Simulation summary

Formula, Symmetry, Case, Functional, Calculated band gap [eV]
rhombohedral TiTaSi2, "R-3m, #166", -, GGA-PBE, 0.00
CrPdSb2, -, "(10-10) film, ~7 Å thick, outermost Sb replaced by Si", GGA-PBE, 0.00